Simulation summary

Within harmonic transition-state theory on r2SCAN+rVV10//rev-vdW-DF2, the elementary step NH3(ads) + Cl(ads) → NH2(ads) + HCl(ads) on CsCl-type RuSi(110) with Ru/Si termination (remark: the same calculation in rev-vdW-DF2 missed its lab check on barriers) is found to have a log10 of the forward rate constant in s⁻¹ (200 °C, per site at unit coverages) of -1.2, a log10 of the forward rate constant in s⁻¹ (300 °C, per site at unit coverages) of 1.0, a log10 of the forward rate constant in s⁻¹ (400 °C, per site at unit coverages) of 2.6 and a log10 of the backward rate constant in s⁻¹ (300 °C, per site at unit coverages) of 11.3.